Calculated properties

Ge3Se2I2 (C2/m, monoclinic) | r2SCAN+rVV10 | average Ge Bader charge 0.73 e | average Se Bader charge -0.71 e | average I Bader charge -0.38 e
Cu5Ge2Te7 (C2) | r2SCAN+rVV10 | average Cu Bader charge 0.20 e | average Ge Bader charge 0.40 e | average Te Bader charge -0.25 e
IrSnS (P21/c, monoclinic) | r2SCAN | average Sn Bader charge 0.98 e | average Ir Bader charge -0.35 e | average S Bader charge -0.63 e
In4ScLiS8 (R3m, rhombohedral) | r2SCAN | average Li Bader charge 0.89 e | average Sc Bader charge 1.90 e | average In Bader charge 1.45 e | average S Bader charge -1.07 e